DFT results

crystal, space group, case, functional, remark, lattice thermal conductivity at 300 K for a defect concentration of 1 × 10²¹ cm⁻³ [W m⁻¹ K⁻¹]
3C-silicon carbide, #216, "H incorporated on the C sublattice, neutral, off-center H, 1 unpaired electron", PBEsol (partly with r2SCAN force constants) + T-matrix and Boltzmann transport, "the same calculation in r2SCAN missed its lab check; leaves out scattering by the defect's spin or reorientation; may not be converged in the phonon mesh; rough, as it's largely extrapolated to long waves; from a small supercell, whose images affect the defect strongly", 63.0